First-principles data

When Ta3VC4 in Pm-3m is calculated with PBEsol, the ΔEf is -0.60 eV atom⁻¹.

When InY3O6 in R-3, no. 148 is calculated with r2SCAN, the ΔEf is -3.36 eV atom⁻¹.